Simulation summary

diamond-cubic Ge, (V_Ge–N_Ge) defect complex, at the measured lattice, charge 0, spin 1/2, about Cs symmetry, nucleus: Ge with 3 Ge at 2.47 to 2.55 Å, 3.53 Å from the atom with the most spin, mean of 2 alike by r2SCAN on HSE06 geometries (remark: probably depends on the cell's size; sensitive to the k-mesh; the isotropic part lacks core polarization) → isotropic component of the germanium-73 hyperfine tensor -33.3 MHz, b(⁷³Ge) (hyperfine tensor with A∥ = a + 2b) -1.69 MHz
rutile GeO2, point defect Mo_Ge, charge 0, spin 1, about D2h symmetry, nucleus: Ge with 6 O at 1.88 to 1.90 Å, 3.45 Å from the atom with the most spin, mean of 4 alike by PBEsol on HSE06 geometries (remark: the isotropic part lacks core polarization) → isotropic component of the germanium-73 hyperfine tensor -7.34 MHz, b(⁷³Ge) (hyperfine tensor with A∥ = a + 2b) -0.19 MHz